compound  symmetry  functional  mean linear thermal expansion coefficient at 300 K (full QHA, PBEsol) [ppm/K]
LiHgCd2  Cmcm  PBEsol, fully quasi-harmonic  38.6